{"formula": "gas-phase adduct of RuCl2(CO)3 with SiH3N(CH3)2 preceding ligand exchange to Ru(N(CH3)2)Cl(CO)3 and SiH3Cl", "case": "2S+1 = 1", "xc": "ωB97X-D3(BJ)", "Si-Cl bond distance (bond that forms during the reaction) [Å]": 2.98, "Mayer bond order for the silicon–chlorine bond established in the course of the reaction": 0.14}